With r2SCAN on a learned potential's geometries, we obtain for a single C atom inserted into amorphous Ru50Ta50 (mean over cells) (remark: a learned potential made the glass) a mean hop length along the easiest endless path of 1.5 Å.